First-principles data

Crystal & System & Theory & Mean Sb-host bond distance (Sb in the 6th atomic layer) [Å] & Mean length of the Sb atom's bonds to the host (in the ninth atomic layer) [Å] & Mean length of the Sb atom's bonds to the host (in the top atomic layer, without that site's Cl) [Å] \\
\hline
Cl-passivated Ge(001)-(2×1) & neutral Sb atom on Ge's site, surface supercell of 1.28 nm² & r2SCAN+rVV10 & 2.63 & 2.62 & 2.68 \\